Compound & Space group & System & Theory & Remark & Result \\
\hline
La3Ru & Pnma & - & DFT-r2SCAN & - & near-Fermi-level density of states (DOS, window half-width ≈ 0.4 eV) 1.064 states/eV per atom \\
Ba2IrGaN & No. 123 & Bi substitutional on Ir, substituted fraction x = 1/6 & DFT-HSE06 & - & near-Fermi-level density of states (DOS, window half-width ≈ 0.4 eV) 0.534 states/eV per atom \\
Ru2RhCo3Al6 & No. 1 & Mn substitutional on Co (site 1 of 3), substituted fraction x = 1/9 & DFT-r2SCAN & doubtful: the cells may be in different spin or electronic states, so their differences needn't come from the stated change & near-Fermi-level density of states (DOS, window half-width ≈ 0.4 eV) 0.296 states/eV per atom \\
AuCu2 & No. 194 & neutral vacant Cu site (6-fold site), 36-atom simulation cell & DFT-HSE06 & - & near-Fermi-level density of states (DOS, window half-width ≈ 0.4 eV) 0.223 states/eV per atom \\
Ta2PdS6 & No. 12 & Te substitutional on S (site 2 of 3), substituted fraction x = 1/18 & HSE12 & - & near-Fermi-level density of states (DOS, window half-width ≈ 0.4 eV) 0.019 states/eV per atom \\
Hf5GaSb3 & P63/mcm & Al substituting for Ga, 1 in 4 & HSEsol & - & near-Fermi-level density of states (DOS, window half-width ≈ 0.4 eV) 0.323 states/eV per atom \\
HfNbTi2O8 & No. 25 & neutral vacant O site (site 5 of 8), 24-atom simulation cell & DFT-PBEsol & - & near-Fermi-level density of states (DOS, window half-width ≈ 0.4 eV) 0.359 states/eV per atom \\
trichromium silicide (Cr3Si) & No. 223 & Pd substitutional on Si, substituted fraction x = 1/8 & r2SCAN+rVV10 & - & near-Fermi-level density of states (DOS, window half-width ≈ 0.4 eV) 0.669 states/eV per atom \\
PtGaAl4 & No. 70 & - & WC & doubtful & near-Fermi-level density of states (DOS, window half-width ≈ 0.4 eV) 0.250 states/eV per atom \\
YGaGe & No. 156 & - & optB88-vdW & - & near-Fermi-level density of states (DOS, window half-width ≈ 0.4 eV) 0.199 states/eV per atom \\
Zn2Ga3AlIn2 & C2/m & - & DFT-r2SCAN & - & near-Fermi-level density of states (DOS, window half-width ≈ 0.4 eV) 0.333 states/eV per atom \\
ZrNbRh6 & No. 194 & neutral vacant Zr site, 48-atom simulation cell & DFT-HSE06 & - & near-Fermi-level density of states (DOS, window half-width ≈ 0.4 eV) 0.646 states/eV per atom \\
Ti2CoGa & P4/mmm & Pd substituting for Co, 1 in 8 & DFT-PBEsol & - & near-Fermi-level density of states (DOS, window half-width ≈ 0.4 eV) 1.008 states/eV per atom \\
W4C3 & I4/mmm & neutral C vacancy (site 2 of 2), 35-atom cell & DFT-r2SCAN & - & near-Fermi-level density of states (DOS, window half-width ≈ 0.4 eV) 0.397 states/eV per atom \\
Y5ScAl4 & No. 123 & - & vdW-DF2 & - & near-Fermi-level density of states (DOS, window half-width ≈ 0.4 eV) 0.778 states/eV per atom \\
Li3SrNb4O12 & No. 204 & N substitutional on O, substituted fraction x = 1/24 & r2SCAN+D3(BJ)-ATM & - & near-Fermi-level density of states (DOS, window half-width ≈ 0.4 eV) 0.111 states/eV per atom \\
Y2TiInN & No. 123 & - & DFT (LDA) & - & near-Fermi-level density of states (DOS, window half-width ≈ 0.4 eV) 0.797 states/eV per atom; spin polarization ratio near the Fermi energy 9.23 %; maximum local spin moment 0.588 μB \\
TaNb2WSe8 & No. 44 & - & HSE12s & doubtful: the cell's symmetry or starting geometry may have kept it from a lower structure & near-Fermi-level density of states (DOS, window half-width ≈ 0.4 eV) 0.484 states/eV per atom \\
FePtPdCu & No. 119 & Ag substitutional on Pd, substituted fraction x = 1/8 & DFT-PBEsol & - & near-Fermi-level density of states (DOS, window half-width ≈ 0.4 eV) 0.583 states/eV per atom; spin polarization ratio near the Fermi energy -47.60 %; total magnetic moment per cell 30.28 μB; maximum local spin moment 3.180 μB \\
Pd2NiAg3Sn2 & No. 6 & - & vdW-DF-cx & - & near-Fermi-level density of states (DOS, window half-width ≈ 0.4 eV) 0.490 states/eV per atom \\
VNbMo2O10 & No. 99 & neutral native Nb interstitial, 28-atom simulation cell & DFT-PBEsol & - & near-Fermi-level density of states (DOS, window half-width ≈ 0.4 eV) 0.287 states/eV per atom; spin polarization ratio near the Fermi energy 15.27 %; total magnetic moment per cell 0.797 μB; maximum local spin moment 0.450 μB \\
Ta3B4 & No. 71 & Cl substitutional on B (9-fold site), substituted fraction x = 1/20 & DFT-PBEsol & - & near-Fermi-level density of states (DOS, window half-width ≈ 0.4 eV) 0.287 states/eV per atom \\
Hf5TaRu6 & No. 71 & - & DFT-HSE06 & - & near-Fermi-level density of states (DOS, window half-width ≈ 0.4 eV) 0.294 states/eV per atom \\
TiRhCu4 & No. 216 & Hf substitutional on Ti, substituted fraction x = 1/4 & DFT-HSE06 & - & near-Fermi-level density of states (DOS, window half-width ≈ 0.4 eV) 0.514 states/eV per atom \\
CeCr4Mn3O12 & No. 204 & neutral Cr on the Mn site, 40-atom simulation cell & DFT-PBEsol & not the ground state & near-Fermi-level density of states (DOS, window half-width ≈ 0.4 eV) 0.586 states/eV per atom; spin polarization ratio near the Fermi energy -44.28 %; total magnetic moment per cell 45.84 μB; maximum local spin moment 3.246 μB \\
Ti2MoPd & No. 225 & neutral Pd on the Ti site, 32-atom simulation cell & optB86b-vdW & - & near-Fermi-level density of states (DOS, window half-width ≈ 0.4 eV) 0.725 states/eV per atom \\
Pd5ZnP & No. 123 & - & vdW-DF2 & - & near-Fermi-level density of states (DOS, window half-width ≈ 0.4 eV) 0.461 states/eV per atom \\
Zr2V2C3N & C2/m & - & HISS+SOC & - & near-Fermi-level density of states (DOS, window half-width ≈ 0.4 eV) 0.275 states/eV per atom \\
V15Rh & Pm-3m & - & DFT-PBEsol & - & near-Fermi-level density of states (DOS, window half-width ≈ 0.4 eV) 1.400 states/eV per atom \\
Ti6IrPd & No. 200 & - & SG4 & - & near-Fermi-level density of states (DOS, window half-width ≈ 0.4 eV) 1.339 states/eV per atom \\
HfZr3CN3 & Pm-3m & neutral N vacancy, 32-atom cell & vdW-DF-C09 & - & near-Fermi-level density of states (DOS, window half-width ≈ 0.4 eV) 0.311 states/eV per atom \\
Ir2NiGa & Fm-3m & Mn substituting for Ir, 1 in 16 & DFT-r2SCAN & - & near-Fermi-level density of states (DOS, window half-width ≈ 0.4 eV) 0.512 states/eV per atom; spin polarization ratio near the Fermi energy -34.59 %; total magnetic moment per cell 17.41 μB; maximum local spin moment 3.703 μB \\